Sr$_{2}$Ag$_{4}$GaSn$_{3}$ (space group C222, orthorhombic), Na dopant on a Sr site, 1/6 substitution / r2SCAN / mean distance between the dopant and its 16 nearest neighbours: 3.605 Å